Calculated properties

DFT-r2SCAN gives amorphous Ta75Ga25 oxide (remark: a learned potential made the glass) a static dielectric constant of 16.162.

DFT-r2SCAN gives amorphous germanium-tellurium-sulfur (40 at.% Ge, 39 at.% Te and 21 at.% S) (remark: a learned potential made the glass) a static dielectric constant of 21.509.

DFT-r2SCAN gives amorphous Si75B25 oxynitride with 50% N (remark: a learned potential made the glass) a static dielectric constant of 5.676.

DFT-r2SCAN gives amorphous Hf73Si21Zr6 oxynitride with 24% N (remark: a learned potential made the glass) a static dielectric constant of 17.967.

DFT-r2SCAN predicts that a-Sc<sub>15.1</sub>Hf<sub>11.7</sub>Al<sub>10.9</sub>O<sub>62.3</sub> (remark: a learned potential made the glass) has a static dielectric constant of 18.021.

DFT-r2SCAN gives a-Al<sub>32.9</sub>Si<sub>5.1</sub>B<sub>4.7</sub>O<sub>38.4</sub>N<sub>18.9</sub> (remark: a learned potential made the glass) a static dielectric constant of 8.485.

DFT-r2SCAN gives amorphous Si60Al29Zr11 oxide (remark: a learned potential made the glass) a static dielectric constant of 6.404.

DFT-r2SCAN predicts that a-Sn<sub>14.4</sub>Hf<sub>7.8</sub>In<sub>7.4</sub>Mg<sub>7.4</sub>O<sub>63</sub> (remark: a learned potential made the glass) has a static dielectric constant of 15.850.

DFT-r2SCAN gives amorphous germanium-arsenic-selenium-sulfur (8 at.% Ge, 5 at.% As, 71 at.% Se and 16 at.% S) (remark: a learned potential made the glass) a static dielectric constant of 7.719.

DFT-r2SCAN predicts that amorphous Al46B30Si24 oxynitride with 36% N (remark: a learned potential made the glass) has a static dielectric constant of 6.638.

DFT-r2SCAN predicts that a-Ta<sub>19.8</sub>Hf<sub>6.4</sub>Ba<sub>5.8</sub>O<sub>68.1</sub> (remark: a learned potential made the glass) has a static dielectric constant of 16.838.

DFT-r2SCAN gives a-Al<sub>23.9</sub>Ge<sub>13.4</sub>O<sub>62.7</sub> (remark: a learned potential made the glass) a static dielectric constant of 8.849.

DFT-r2SCAN gives amorphous Ge41S22Te19Se18 (remark: a learned potential made the glass) a static dielectric constant of 15.373.

DFT-r2SCAN gives a-Ta<sub>24.7</sub>La<sub>5.4</sub>O<sub>69.9</sub> (remark: a learned potential made the glass) a static dielectric constant of 20.123.

DFT-r2SCAN gives a-Nb<sub>16.2</sub>Si<sub>7.4</sub>Ti<sub>7</sub>O<sub>69.4</sub> (remark: a learned potential made the glass) a static dielectric constant of 17.539.

DFT-r2SCAN predicts that a-La<sub>26.8</sub>Si<sub>11</sub>O<sub>62.2</sub> (remark: a learned potential made the glass) has a static dielectric constant of 19.002.